First-principles data

- (100) La3Cu surface (Imm2), 7.2 Å film: r2SCAN+SOC (remark: doubtful: it includes the strain energy of another functional's geometry) surface formation energy 0.89 J m⁻²
- Nb3IrPt2 (P4/mmm), (101) surface, 8.2 Å film: BLYP electronic density of states near the Fermi level (within about 0.2 eV) 0.932 states/eV per atom
- Zn3Cd5Hg2Se2Te8 (Pm): r²SCAN (remark: doubtful: it includes the strain energy of another functional's geometry) mixing energy relative to Cd4HgSeTe4 and Zn4HgSeTe4 in the R3m structure 12.05 meV/atom
- In3Ga3PSb5 (Cm), neutral P-on-Sb antisite (site 4 of 5), 36-atom cell, from the pure elements: r²SCAN defect formation enthalpy ΔHf -0.27 eV
- (11-20) Sc2ZrN2 surface (R-3m), 11.2 Å film: HSEsol work function 3.09 eV
- Nb2VNi (Ama2): HSE06 volume per atom 14.9 Å³ per atom
- RhCo4 (P-6m2): r2SCAN-L electronic density of states near the Fermi level (within about 0.4 eV) 0.970 states/eV per atom, degree of spin polarisation around EF -45.22 %, maximum site-projected spin moment 1.902 Bohr magnetons
- La3Rh7Au2 (C2/m), neutral Rh vacancy (7-fold site), 36-atom cell, from the pure elements: PBEsol defect formation enthalpy ΔHf 1.46 eV